As1 Be1 K4 P1 (space group R3m, rhombohedral) ([1-100], [0001] shear strain component = +3.38%) was studied in RPBE+D3, where its calculated band gap equals 1.18 eV.
C15 NaPt2 (space group Fd-3m) (at 2.5 GPa) was studied in PW91, where its calculated band gap equals 0.00 eV.
Within DFT-r2SCAN, RbFeGaF6 (space group Imma) is found to have a largest spin moment on one atom of 3.700 μB.
Within DFT-PBEsol, Hf3AuZn2 intermetallic (space group P-3m1, trigonal) is found to have a formation energy of -0.26 eV/atom.